DFT results

compound & symmetry & theory & ε″ (interband, 3 eV) & ε″ (interband, 5 eV) \\
\hline
hafnium nickel germanide Hf2Ni6Ge & P-3m1 & r²SCAN & 13 & 8.3 \\
La2Rh3Al5 intermetallic & Ibam & r²SCAN & 13 & 8.7 \\